Calculated properties

the dissociation of adsorbed NH3 into adsorbed NH2 and H on O-precovered Ru(10-15) (8.9 O atoms per nm²) (slab area 1.35 × 10⁻¹⁴ cm² per cell) was studied in r2SCAN+rVV10//rev-vdW-DF2 (remark: the same calculation in rev-vdW-DF2 missed its lab check on clean surfaces' barriers; the barrier may be too high, as the path starts above the reactants' lowest state; the layer rearranges into a higher form than its reference, and a lower one may exist; the search may have missed a lower arrangement of the layer), where its ETS(covered) − ETS(clean), both relative to the gas phase equals 0.94 eV.